{"formula": "Rh3As2", "sg": "P-3m1", "xc": "PBEsol", "remark": "without LO-TO splitting", "ω_max(Γ) [1/cm]": 249}
{"formula": "In4GaAs4Sb", "sg": "I-4m2", "case": "+1.5% biaxial strain in the (001) plane, other dimensions held", "xc": "PET-OMAD-S (machine-learned potential)", "remark": "without LO-TO splitting", "ω_max(Γ) [1/cm]": 223}